Computed values

According to rev-vdW-DF2//r²SCAN+rVV10, the reaction Sn(NH2)4* → Sn vacancy + Sn(NH2)4(g) at a top Sn atom (originally bonded to 6 F) on (001) SnF4 (cell area 1.65 nm²) (remark: not checked against measurements; a state may be metastable) has a desorption energy of the volatile etch product of 5.62 eV.